When a Te atom occupying a Si site (TeSi) in amorphous Si33.33O66.67 (at.%) (site-to-site average) is calculated with HSE (remark: this method missed its lab check; a learned potential made the glass; HSE06 spreads holes too much in silica), the vertical defect level above Ev, charge state -1 to 0 is 4.12 eV and the E_CBM − ε_vert(-1→0) is 3.37 eV. When S replacing O (S(O)) in a-InGaZnO4 (mean over sites) is calculated with HSE (remark: this method missed its lab check; a learned potential made the glass), the vertical defect level above Ev, charge state +1 to 0 is 1.93 eV and the E_CBM − ε_vert(+1→0) is 0.76 eV.